crystal; case; theory; remark; harmonic vibrational wavenumber ν̃ [cm-1]
(101) surface of α-cristobalite SiO₂ with 4.9 Q³ silanols/nm²; "band of the bend of OH bonded to Si (mixed with the Si-O stretch of OH bonded to Si; motion of the slab's own bonds; the 3rd highest in wavenumber of 3 such; one mode per cell) at the reacting site after the step O-H* + SiPh(OMe)3 → O-SiPh(OMe)2* + MeOH, in-plane cell area of 1.6 nm²"; DFT-PBEsol; "such values missed their lab check in r2SCAN+rVV10; another conformer than in r2SCAN+rVV10; the product may have lower forms"; 886